Computed values

Within r2SCAN meta-GGA, K₂CuRhCl₆ (R3̄, No. 148) (temperature: 600, doping: 20) is found to have a conductivity effective mass at an electron concentration of 10²⁰ cm⁻³ and 600 K of 0.70 m_0, a complexity factor N_v*K* at an electron doping level of 10²⁰ cm⁻³ and T = 600 K of 3.1, a maximum n-type power factor along the best axis at 600 K (τ = 10 fs) of 32.2 μW/(cm K²), a conductivity effective mass at a hole concentration of 10²⁰ cm⁻³ and 600 K of 1.22 m_0, a complexity factor (p-type, 10²⁰ carriers/cm³, 600 K) of 5.4 and a p-type PF_max (best axis, 600 K, τ = 10 fs) of 55.6 μW/(cm K²).